TaAsS (No. 71) / vdW-DF3-opt1 / average DOS within approximately ±0.2 eV of the Fermi level: 0.629 states/eV per atom